Calculations on a (100) slab of Ru₃RhCo₂Al₆ (P2/m, no. 10) (slab thickness = 12.4 Å) with GGA-PBE yield a density of states within about 0.2 eV of the Fermi energy of 0.708 states/eV per atom.
Calculations on a (001) slab of rocksalt HfN (slab thickness = 9.1 Å) with WC+SOC yield a density of states within about 0.2 eV of the Fermi energy of 0.417 states/eV per atom.
With GGA-PBE, we obtain for ScGe (Cmcm) a density of states within about 0.2 eV of the Fermi energy of 0.504 states/eV per atom and a mean Fermi speed of 4.403 10⁵ m/s.
Calculations on the (100) surface of FeB-type TiSi (Pnma) (9.8 Å film) with r²SCAN yield a density of states within about 0.2 eV of the Fermi energy of 0.494 states/eV per atom.
With GGA-PBE, we obtain for CoCuAl2 (Pmn21) a density of states within about 0.2 eV of the Fermi energy of 0.465 states/eV per atom.
Calculations on a (001) slab of Ta₂VC₃ (Immm, no. 71) (slab thickness = 4.6 Å) with LDA yield a density of states within about 0.2 eV of the Fermi energy of 0.708 states/eV per atom.
With r²SCAN, we obtain for a (101̄0)-oriented film of CrFe₂ (around 10 Å thick, {211} surface in the parent cubic setting) (remark: doubtful) a density of states within about 0.2 eV of the Fermi energy of 0.835 states/eV per atom, a spin polarization ratio near the Fermi energy of 9.57 % and a maximum local spin moment of 2.716 Bohr magnetons.
With PBE+D3, we obtain for bcc In a density of states within about 0.2 eV of the Fermi energy of 0.469 states/eV per atom and a mean Fermi speed of 14.71 10⁵ m/s.
Calculations on a (101) slab of CuO (P4₂/mmc, no. 131) (slab thickness = 5.0 Å) with GGA-PBEsol yield a density of states within about 0.2 eV of the Fermi energy of 0.666 states/eV per atom.
With PBE+D2, we obtain for α-SnO (P4/nmm) a density of states within about 0.2 eV of the Fermi energy of 0.035 states/eV per atom.
Calculations on rocksalt ScS with GGA-PBE yield a density of states within about 0.2 eV of the Fermi energy of 0.509 states/eV per atom and a mean Fermi speed of 7.475 10⁵ m/s.
With GGA-PBE, we obtain for the (110) surface of L10 NiPt (P4/mmm) (3.8 Å film) a density of states within about 0.2 eV of the Fermi energy of 1.545 states/eV per atom, a spin polarization ratio near the Fermi energy of -61.28 % and a maximum local spin moment of 0.864 Bohr magnetons.